{"formula": "tetragonal VRuGa", "sg": "I4mm, No. 107", "xc": "HSE06", "density of states within about 0.2 eV of the Fermi level [states/eV per atom]": 0.313, "mean Fermi velocity [10⁵ m/s]": 4.300}